Simulation summary

| Compound | Space group | Theory | Remark | Electron effective mass m* [m_0] |
|---|---|---|---|---|
| YAcRb$_{2}$Te$_{2}$S$_{2}$ | P2/m, No. 10 | r2SCAN+SOC | doubtful | 0.49 |
| VCu$_{2}$AuSe$_{4}$ | P$\bar{4}$2m, No. 111 | TM | - | 1.47 |
| SrBaGe | F$\bar{4}$3m, No. 216 | HSE12 | - | 0.91 |
| ordered InOI$_{0.75}$Br$_{0.25}$ | Cm, No. 8 | r2SCAN+D3(BJ)-ATM | - | 0.22 |
| GaYTe$_{3}$ | Cmc2$_{1}$, No. 36 | optB88-vdW | - | 0.31 |
| InAsS$_{3}$ | Cmc2$_{1}$, No. 36 | HSE06+D3(BJ) | - | 0.39 |
| ordered Sc$_{0.375}$In$_{0.375}$Ga$_{0.25}$N | P2/m, No. 10 | DFT (LDA) | doubtful | 0.39 |
| Sc2SnGeO7 | Cm | DFT (r2SCAN) | - | 0.52 |
| InGa2Sb3 | Imm2 | TASK | - | 0.03 |
| CuIn4AlTe8 | P-42m | PBEsol+D3(BJ) | - | 0.08 |
| LuAgSSe | R-3m | hybrid DFT (HSE06) | - | 0.25 |
| ScBaSiF | P4/nmm, No. 129 | v2-sregTM | - | 2.48 |
| Hg$_{2}$Cd$_{4}$Se$_{2}$TeS$_{3}$ | C2, No. 5 | r2SCAN+D3(BJ) | - | 0.07 |
| CuLaMgP$_{2}$ | P3m1, No. 156 | WC | - | 0.50 |
| K2Pd3Se4 | Fmmm | DFT (r2SCAN) | - | 0.60 |
| Zn$_{2}$MgCaSr$_{2}$N$_{4}$ | Amm2, No. 38 | DFT (r2SCAN) | - | 0.29 |
| Zn$_{2}$HgMg$_{3}$S$_{2}$Se$_{4}$ | P1, No. 1 | DFT-PBEsol | - | 0.14 |
| NaLiSc2Se4 | I-4 | DFT (LDA) | - | 1.58 |
| KAgO2 | C2/m | DFT-PBEsol | - | 0.82 |
| Zn$_{2}$ScSbS$_{5}$O | P1, No. 1 | AM05 | - | 1.14 |
| CsKMg2Sb2 | P4mm | DFT (LDA) | - | 0.28 |
| La2FeCoO6 | R-3 | DFT (r2SCAN) | - | 1.04 |
| CaSnBr4 | C2/m | rVV10 | - | 0.54 |
| Au$_{2}$SrBa$_{4}$O$_{8}$ | I4/mmm, No. 139 | TASK | - | 0.82 |
| Cd$_{3}$Ca$_{2}$Se$_{4}$Te | Cm, No. 8 | optB88-vdW | - | 0.30 |
| GeSi9 | R3m | DFT-PBEsol | - | 0.26 |
| In$_{3}$CsBr$_{4}$ | Cmmm, No. 65 | r2SCAN+SOC | doubtful | 0.38 |
| MgZnIn4O8 | R3m | DFT (r2SCAN) | - | 0.23 |
| MgSc$_{2}$Se$_{4}$ | R3m, No. 160 | SCAN+rVV10 | - | 1.10 |
| CdAlGeN3 | P21 | DFT-PBEsol | - | 0.22 |
| ordered BeZnS$_{1.75}$Se$_{0.25}$ | P3m1, No. 156 | DFT (r2SCAN) | - | 0.41 |
| AlGa$_{2}$Sb$_{2}$As | Imm2, No. 44 | mBEEF | - | 0.06 |